{"formula": "NaReN₂", "sg": "P6₃/mmc, no. 194", "xc": "HSE06", "theoretical least direct gap [eV]": 2.63, "theoretical band gap with spin-orbit coupling [eV]": 0.66}
{"formula": "Sr3Ti2O7", "sg": "Pmm2", "xc": "r²SCAN+U", "theoretical least direct gap [eV]": 2.46}
{"formula": "SmMoN3", "sg": "R3c", "xc": "HSE06", "remark": "4f levels left out", "theoretical least direct gap [eV]": 2.41, "theoretical band gap with spin-orbit coupling [eV]": 2.05}
{"formula": "TiO(TeO₃)", "sg": "Pnma, no. 62", "xc": "HSE06", "theoretical least direct gap [eV]": 4.17}
{"formula": "ordered InAs₀.₂₅P₀.₇₅", "sg": "Pmn2₁, no. 31", "xc": "HSE06", "theoretical least direct gap [eV]": 1.22, "theoretical band gap with spin-orbit coupling [eV]": 1.16}
{"formula": "BaSrTeSe", "sg": "R3m, no. 160", "xc": "HSE06", "theoretical least direct gap [eV]": 2.96, "theoretical band gap with spin-orbit coupling [eV]": 2.15}
{"formula": "Ca₃AlN₃", "sg": "P2₁/c, no. 14", "xc": "HSE06", "theoretical least direct gap [eV]": 3.84}
{"formula": "Al₄SbSiTe₃", "sg": "P3m1, no. 156", "xc": "HSE06", "theoretical least direct gap [eV]": 0.81, "theoretical band gap with spin-orbit coupling [eV]": 0.58}
{"formula": "Ca₃V₂H₄Si₂O₈", "sg": "P1̄, no. 2", "xc": "HSE06", "theoretical least direct gap [eV]": 3.31}
{"formula": "Sr₂InPaO₆", "sg": "P2₁/c, no. 14", "xc": "r2SCAN", "theoretical least direct gap [eV]": 3.66}
{"formula": "calcium orthotellurate", "sg": "R3̄, no. 148", "xc": "HSE06", "theoretical least direct gap [eV]": 5.26}
{"formula": "TiGeO₄", "sg": "Cmmm, no. 65", "xc": "HSE06", "theoretical least direct gap [eV]": 2.90}
{"formula": "Y₁₁MnGa₂₀O₄₈", "sg": "C2, no. 5", "xc": "r²SCANh", "theoretical least direct gap [eV]": 2.73, "density [g/cm³]": 5.78, "energy above competing phases [meV/atom]": 24}
{"formula": "Sr₂ThSi₄O₁₂", "sg": "P4/nbm, no. 125", "xc": "PBEsol", "theoretical least direct gap [eV]": 4.74, "theoretical band gap with spin-orbit coupling [eV]": 4.74}
{"formula": "beta-strontium orthosilicate", "sg": "P2₁/c, no. 14", "xc": "HSE06", "theoretical least direct gap [eV]": 6.47}
{"formula": "MnAlSi", "sg": "I4mm", "xc": "HSE06", "theoretical least direct gap [eV]": 2.32}